{"formula": "BaLaMn2S5", "sg": "P4/mmm", "xc": "hybrid DFT (HSE06)", "remark": "not the ground state", "density of electronic states g(E) within roughly 0.4 eV on either side of the Fermi level [states/eV per atom]": 0.129, "spin polarization near the Fermi level [%]": 97.53, "max. atomic spin moment ms [Bohr magnetons]": 4.217}
{"formula": "hcp nickel", "sg": "P63/mmc", "case": "Sn on a lattice site, on 1 of 36 sublattice sites", "xc": "DFT (PBEsol)", "density of electronic states g(E) within roughly 0.4 eV on either side of the Fermi level [states/eV per atom]": 1.602, "spin polarization near the Fermi level [%]": -64.70, "max. atomic spin moment ms [Bohr magnetons]": 0.692}
{"formula": "CaGe2 (calcium digermanide)", "sg": "P-3m1", "case": "neutral Ge vacancy (site 2 of 4), 36 atoms/cell", "xc": "DFT (r2SCAN)", "density of electronic states g(E) within roughly 0.4 eV on either side of the Fermi level [states/eV per atom]": 0.184}
{"formula": "TaWSe2Te2", "sg": "P3m1", "case": "Cl substituting for Se (site 2 of 4), 1 in 12", "xc": "r2SCAN+rVV10", "density of electronic states g(E) within roughly 0.4 eV on either side of the Fermi level [states/eV per atom]": 0.377}
{"formula": "BaIrP", "sg": "P213", "case": "substitutional Se on the P site, on 1 of 8 sublattice sites", "xc": "HISS", "density of electronic states g(E) within roughly 0.4 eV on either side of the Fermi level [states/eV per atom]": 0.184}
{"formula": "AlNi6Te2", "sg": "Cm", "case": "neutral Ni antisite on the Te site (5-fold site), 36 atoms/cell", "xc": "DFT (LDA)", "density of electronic states g(E) within roughly 0.4 eV on either side of the Fermi level [states/eV per atom]": 1.089, "net spin magnetic moment per cell [Bohr magnetons]": 0.000, "max. atomic spin moment ms [Bohr magnetons]": 0.000}
{"formula": "MoAs (molybdenum monoarsenide)", "sg": "P3m1", "case": "neutral Mo self-interstitial, 36 atoms/cell", "xc": "hybrid DFT (HSE06)", "density of electronic states g(E) within roughly 0.4 eV on either side of the Fermi level [states/eV per atom]": 0.355}
{"formula": "Al5Fe4Ni", "sg": "P4/mmm", "case": "substitutional Ag on the Ni site, on 1 of 4 sublattice sites", "xc": "DFT (r2SCAN)", "remark": "doubtful", "density of electronic states g(E) within roughly 0.4 eV on either side of the Fermi level [states/eV per atom]": 0.549, "spin polarization near the Fermi level [%]": -39.96, "net spin magnetic moment per cell [Bohr magnetons]": 18.81, "max. atomic spin moment ms [Bohr magnetons]": 2.419}
{"formula": "C4MoSi3", "sg": "Pmm2", "xc": "hybrid DFT (HSE06)", "density of electronic states g(E) within roughly 0.4 eV on either side of the Fermi level [states/eV per atom]": 0.177}
{"formula": "Hf3PtRh4", "sg": "P4/mmm", "xc": "r2SCAN-L", "density of electronic states g(E) within roughly 0.4 eV on either side of the Fermi level [states/eV per atom]": 0.406}
{"formula": "IrNbNi4", "sg": "F-43m", "xc": "DFT (r2SCAN)", "density of electronic states g(E) within roughly 0.4 eV on either side of the Fermi level [states/eV per atom]": 1.025}
{"formula": "C6Cr23", "sg": "Fm-3m", "xc": "MS-B86bl", "density of electronic states g(E) within roughly 0.4 eV on either side of the Fermi level [states/eV per atom]": 0.789}